Simulation summary

Task: estimate the r2SCAN result for tetragonal Cu2BeGeS4 in I-42m.
Answer: net magnetic moment μ 0.00 μB per atom

Q: What does r2SCAN give for orthorhombic indium(III) borate in Pnnm?
A: The net magnetic moment μ is 0.00 μB per atom.

Task: estimate the r2SCAN result for PbY4Ge3O14 in R-3m.
Answer: net magnetic moment μ 0.00 μB per atom

Task: estimate the r2SCAN+rVV10 result for rhombohedral PbGeF6 in R-3.
Answer: net magnetic moment μ 0.00 μB per atom